Calculations on S on O's site in alpha-quartz SiO2 (P3221) (charge +1, spin 1/2, about C1 symmetry, nucleus: O with 2 Si at 1.59 to 1.63 Å, 2.87 Å from the atom with the most spin) with r²SCAN on HSE06 geometries yield a ¹⁷O quadrupole coupling constant of -4.71 MHz and a Voronoi spin population of the atom of 0.036 electrons.
With r²SCAN on HSE06 geometries, we obtain for an O vacancy next to La replacing Hf in monoclinic HfO2 (P21/c, no. 14) (charge 0, spin 1/2, on the O site with 3 Hf at a mean 2.08 Å, about C1 symmetry, nucleus: O with 3 Hf at 2.06 to 2.17 Å, 3.72 Å from the atom with the most spin) a ¹⁷O quadrupole coupling constant of 1.41 MHz and a Voronoi spin population of the atom of 0.041 electrons.